L12 Ag3Au (space group Pm-3m), (221) surface, slab: large
functional: learned potential, on a structure that it relaxed and DFT didn't
MLIP adsorption energy of O (MLIP-relaxed structure, no DFT relaxation): 2.26 eV
OH adsorption energy from a machine learning potential (structure relaxed with that potential, not DFT): 0.40 eV
MLIP adsorption energy of O relative to that of OH (MLIP-relaxed structure, no DFT relaxation): 1.86 eV

Ti₃BeGe₄Sb₂ (space group No. 129), (0 0 1) facet, slab: large
functional: learned potential, on a structure that it relaxed and DFT didn't
MLIP adsorption energy of O (MLIP-relaxed structure, no DFT relaxation): 0.18 eV
MLIP adsorption energy of F (MLIP-relaxed structure, no DFT relaxation): -0.10 eV
E_ads(O) − E_ads(F) from an MLIP (MLIP-relaxed structure, no DFT relaxation): 0.28 eV